| Formula | Space group | System | Method | Mean nearest neighbour distances (Lu–Ag) [Å] | Mean nearest neighbour distances (Lu–Au) [Å] | Mean nearest neighbour distances (Ag–Ag) [Å] | Mean nearest neighbour distances (Ag–Au) [Å] | Mean nearest neighbour distances (Au–Au) [Å] |
|---|---|---|---|---|---|---|---|---|
| LuAg₂Au₂ | #87 | chemically disordered alloy | r²SCAN | 3.01 | 2.95 | 2.95 | 2.96 | 3.01 |